DFT-HSE06 run on Sc3PdGe3 (space group C2/m), (001) surface, 12.3 Å film finished: density of states within about 0.2 eV of the Fermi level = 0.402 states/eV per atom
DFT-PBEsol run on Ca6SeTe5 (space group C2/m), (010) surface, 13.2 Å film finished: ionization energy = 4.41 eV
DFT-r2SCAN run on Ni₄PdLa₂Sb₃ (space group No. 115), neutral nickel on the antimony site (Ni_Sb) (4-fold site), 30-atom host supercell finished: density of states within about 0.4 eV of the Fermi level = 0.797 states/eV per atom
GLLB-SC run on BaSrSeTe (space group R3m) finished: theoretical smallest direct gap = 3.948 eV
PBEsol+DMFT run on NiIrMnV (space group No. 47), neutral manganese on the iridium site (Mn_Ir), 32-atom host supercell finished: largest lasting moment of a d shell in the paramagnet = 2.545 μB, largest instantaneous moment of a d shell = 3.035 μB
DFT-r2SCAN run on chromium phosphorus tetrasulfide (space group No. 12) (remark: doubtful: it includes the strain energy of another functional's geometry) finished: formation energy = -0.63 eV/atom
DFT-PBEsol run on Mn₃WTi₂ (space group No. 123) finished: formation energy = -0.27 eV/atom
DFT-r2SCAN run on PbLi₂GeSe₄ (space group No. 121) finished: volume = 24.0 Å³/atom
DFT-r2SCAN run on Si₃₁Cl (space group No. 160) (remark: doubtful: the moment doesn't fit the electron count, so bands are partly filled on this k-mesh) finished: largest spin moment on one atom = 0.050 μB
PET-OMat-S (machine-learned potential) run on PdLi₂TeO₆ (space group No. 146), substitutional antimony impurity at the tellurium site (Sb_Te), site fraction 1/4 finished: substitution energy = -0.19 eV
DFT-PBEsol run on GaAl2PAs2 (space group Immm) finished: bulk modulus = 92 GPa
DFT-HSE06 run on Bi₂CoHf₄ (space group No. 15), substitutional ruthenium impurity at the cobalt site (Ru_Co), site fraction 1/4 finished: density of states within about 0.4 eV of the Fermi level = 0.491 states/eV per atom
DFT-HSE06 run on ZrTl₂Se₃(010) surface (space group No. 11), d_slab = 6.0 Å finished: ionization energy = 5.72 eV
DFT-PBEsol run on Pd₅FeSb (space group No. 123), substitutional osmium impurity at the iron site (Os_Fe), site fraction 1/4 finished: lattice constant a = 3.895 Å, lattice constant c = 7.417 Å, mean distance from the doped site to its 12 nearest neighbours = 2.734 Å, change in volume per atom = 0.396 %
AM05 run on InMn (space group No. 123) finished: density of states within about 0.4 eV of the Fermi level = 0.706 states/eV per atom, spin polarisation near the Fermi level = -29.34 %, largest spin moment on one atom = 2.796 μB
DFT-HSE06 run on Sn₂CuNi (space group No. 164), substitutional lead impurity at the tin site (Pb_Sn), site fraction 1/18 finished: density of states within about 0.4 eV of the Fermi level = 0.313 states/eV per atom
DFT-HSE06 run on BaGeP2 (space group I-42d), (110) surface, 20.3 Å film finished: theoretical band gap = 1.34 eV
vdW-DF3-opt2 run on Zn₂CaSi₂ (space group No. 139) (remark: doubtful: it includes the strain energy of another functional's geometry) finished: formation energy = -0.30 eV/atom
DFT-HSE06 run on CuAg₅(010) surface (space group No. 8), d_slab = 4.2 Å (remark: doubtful: it includes the strain energy of another functional's geometry) finished: surface energy = 0.92 J/m2
DFT-r2SCAN run on Ru₂YbP₂ (space group No. 139), neutral ruthenium on the ytterbium site (Ru_Yb), supercell size: 25 atoms, reference: pure elements (remark: doubtful) finished: formation energy = 4.07 eV
DFT-PBEsol run on Co₃FeY₂Si₄ (space group No. 115), neutral missing silicon atom (v_Si) (next to 2 Co, 2 Fe and 1 Si), 40-atom host supercell finished: density of states within about 0.4 eV of the Fermi level = 0.681 states/eV per atom, spin polarisation near the Fermi level = -8.30 %, net spin moment of the cell = 3.147 μB, largest spin moment on one atom = 1.597 μB
DFT-r2SCAN run on FeTi₁₀Sb₅ (space group No. 5), neutral missing titanium atom (v_Ti) (15-fold site), supercell size: 32 atoms, reference: pure elements (remark: doubtful) finished: formation energy = 1.82 eV
r2SCAN+D3(BJ)+SOC run on Nb3WV2C6 (space group Pm), neutral Nb vacancy (site 2 of 3), 24-atom cell, from the pure elements finished: formation energy = 4.28 eV
HSE06+BSE run on ZrTeHI (space group No. 160), free-standing 2D crystal, layer number N = 1 finished: binding energy of the lowest direct exciton = 0.659 eV, energy of the lowest bright exciton = 1.757 eV
DFT-PBEsol run on HgSnZnMgTe₄ (space group No. 5) finished: energy of mixing from MgZnHg2Te4 and MgZnSn2Te4 in the I-42m structure = 11.52 meV/atom
MACE-MPA-0 (machine-learned potential) run on PdHf₄ (space group No. 139) finished: shear modulus (Hill average) = 43.07 GPa, Young's modulus (Hill average) = 115.6 GPa, elastic constant C11 = 194.6 GPa, elastic constant C12 = 73.91 GPa, elastic constant C13 = 108.1 GPa, elastic constant C33 = 137.0 GPa
DFT-r2SCAN run on Sn₄In₂CuAu (space group No. 10) finished: lattice constant a = 5.872 Å, lattice constant b = 4.334 Å, lattice constant c = 7.843 Å, density = 8.030 g/cm³, mean distance to the nearest neighbour = 2.763 Å, mean distance from Au to its 8 nearest neighbours = 2.879 Å
PBEsol+D3(BJ) run on Ga₄NP₂As (space group No. 8) finished: theoretical gap between filled and empty levels = 0.000 eV
DFT (LDA) run on Al6N4AsP (space group Cm) (remark: doubtful: it includes the strain energy of another functional's geometry) finished: energy of mixing from Al3N2P and Al3N2As in the Cmc21 structure = 1.462 meV/atom
DD-RSH-CAM run on CaLaAgSe3 (space group Cmcm), neutral Se-on-Ag antisite, 36-atom cell finished: net spin moment of the cell = 1 μB, largest spin moment on one atom = 0.272 μB
PET-OMat-S (machine-learned potential) run on Pt₂YSi (space group No. 62), substitutional aluminum impurity at the silicon site (Al_Si), site fraction 1/8 finished: substitution energy = -0.03 eV
r2SCAN+D3(BJ)-ATM run on Pt₃Hf₂Mg₂ (space group No. 166), substitutional tantalum impurity at the hafnium site (Ta_Hf), site fraction 1/8 finished: density of states within about 0.4 eV of the Fermi level = 0.441 states/eV per atom